DFT results

We ran PBEsol on Ga2Co3Fe3C in P4mm (remark: doubtful: it includes the strain energy of another functional's geometry) and found that its formation energy is -0.1 eV per atom. When Hf3ZrSi8 in Cm is calculated with PBEsol, the density is 7.373 g/cm³, the mean distance to the nearest neighbour is 2.554 Å, the lattice constant a is 7.312 Å, the lattice constant b is 7.284 Å, the lattice constant c is 7.429 Å and the β of the conventional cell is 104.3 °. When Sn2SiGeO8 in Pmmm (biaxially strained by +2% in the (001) plane, cell otherwise fixed) is calculated with PBEsol, the computed smallest direct gap is 0.632 eV. We ran PBEsol on AlMn2C2 in Cmmm and found that its density of states within about 0.2 eV of the Fermi level is 0.703 states/eV per atom, its spin polarisation near the Fermi level is -2.43 % and its largest spin moment on one atom is 0.261 μB. Experiment gives unstrained ZnSiP2 (I-42d) an electron mass of 0.4 m_e (single crystal). When chalcopyrite ZnSiP2 in I-42d (on the lattice of ZnGeP2) is calculated with PBE (remark: doubtful), the mean electron effective mass is 0.33 electron masses. When MoHfCN in R3m is calculated with rev-vdW-DF2, the density of states within about 0.2 eV of the Fermi level is 0.395 states/eV per atom and the mean Fermi velocity is 5.027 10⁵ m/s. We ran MACE-MPA-0 (machine-learned potential) on RuIr2Co2 in I4/mmm (remark: without LO-TO splitting) and found that its highest zone-center phonon frequency is 218 cm⁻¹. We ran PBEsol on Hg2Ag3Zr3 in Pmm2 and found that its formation energy is -0.1 eV per atom. When Ti6AlSiC4 in P-6m2 (+2% biaxial strain in the (0001) plane) is calculated with MACE-MPA-0 (machine-learned potential), the volume is 13 Å³ per atom. We ran PBE on TaGe in I4_1md and found that its volume is 18 Å³ per atom. We ran PET-MAD-S 1.6 (machine-learned potential) on SnSi5Ge6 in C2 and found that its elastic Debye temperature is 370.2 K. We ran PBE on NiPdPtCo in Pmmm and found that its density of states within about 0.2 eV of the Fermi level is 1.413 states/eV per atom, its mean Fermi velocity is 2.729 10⁵ m/s, its spin polarisation near the Fermi level is -70.51 % and its largest spin moment on one atom is 2.018 μB.